Computed values

| Compound | Symmetry | Method | μ_orb of Co (spins ∥ a) [μ_B] | Co orbital moment for magnetization along the c axis [μ_B] |
|---|---|---|---|---|
| Ru6CoV5 | Cmmm, no. 65 | r2SCAN with spin–orbit coupling | 0.075 | 0.077 |